Simulation summary

1. a-InGaZnO4 at a low density of 4.75 g/cm³, O atom (bonded to 2 In and 1 Ga; 2.75 Å from the defect) at interstitial H (charge -1; as H on metal; nearest metals In at 1.8 Å, Ga at 2.7 Å, Zn at 2.8 Å, Ga at 3.1 Å and In at 3.3 Å): LAK on r2SCAN geometries (remark: such values missed their lab check; a learned potential made the glass; usually not the lowest form at this charge) quadrupole coupling C_Q of ¹⁷O 4.51 MHz